## Ti6ZnSn (221) (Pm-3)
r2SCAN results
work function Φ: 3.77 eV

## Ni4Si (151) (Cmmm)
r2SCAN results
work function Φ: 5.00 eV

## Pt3SnBi2 (Cmcm), (100) surface
r2SCAN+rVV10 results
work function Φ: 4.37 eV

## CuAsSe (011) (Pnma)
r2SCAN results
work function Φ: 5.11 eV